Calculated properties

According to r2SCAN, Y5SiSe5 (C2/m) has a formation energy of -1.99 eV atom⁻¹. According to PBEsol, Ni on the Pt site in TiTaPtAl3 (Amm2, no. 38) (1 out of 6) has a DOS near E_F (about ±0.4 eV) of 0.497 states/eV per atom.